Calculated properties

V3Zn (space group Cmmm) was studied in PBEsol, where its formation energy per atom equals -0.02 eV/atom.
Within PBEsol, YCuNiGe2 (space group I-4m2) is found to have a formation energy per atom of -0.66 eV/atom.
Within SCAN, Ag2PbCdCl6 (space group R3, #146) (remark: doubtful: it includes the strain energy of another functional's geometry) is found to have a formation energy per atom of -1.03 eV/atom.
Within LAK, La4Sn3Ge (space group Cm, #8) (remark: doubtful: it includes the strain energy of another functional's geometry) is found to have a formation energy per atom of -0.81 eV/atom.
B-V2O5 (space group C2/c) was studied in r2SCAN, where its formation energy per atom equals -2.43 eV/atom. Experiment gives V2O5 (Pmmn) a formation enthalpy of -1600 kJ/mol (298 K).
Sc2TeS (space group P63/mmc) was studied in HSE06, where its formation energy per atom equals -1.73 eV/atom.
Within rSCAN, BaSr3S4 (space group P4/mmm, #123) is found to have a formation energy per atom of -2.42 eV/atom.
Within WC, Li3AgSi2O6 (space group P2_1, #4) (remark: doubtful: it includes the strain energy of another functional's geometry) is found to have a formation energy per atom of -2.21 eV/atom.
YHBrI (space group R3m, #160) was studied in rVV10, where its formation energy per atom equals -1.62 eV/atom.
Within PET-OMat-S (machine-learned potential), Nb2TiSiC4 (space group P3m1) is found to have a formation energy per atom of 0.02 eV/atom.
CuSiPS (space group R3m, #160) was studied in RPA@r2SCAN, where its formation energy per atom equals -0.45 eV/atom.
Within PBEsol, IrPtAl2 (space group P4/mmm, #123) is found to have a formation energy per atom of -0.93 eV/atom.
KNa4CuO2Se (space group P4/mmm) was studied in r2SCAN, where its formation energy per atom equals -1.25 eV/atom.
V4W (space group R-3m, #166) was studied in PET-MAD-S 1.6 (machine-learned potential), where its formation energy per atom equals -0.05 eV/atom.
Within AM05, Rb2H2Se (space group C2/c, #15) (remark: doubtful: it includes the strain energy of another functional's geometry) is found to have a formation energy per atom of -0.60 eV/atom.
Ti3MoSi2 (space group P-3m1, #164) was studied in revTPSS (remark: doubtful: it includes the strain energy of another functional's geometry), where its formation energy per atom equals -0.66 eV/atom.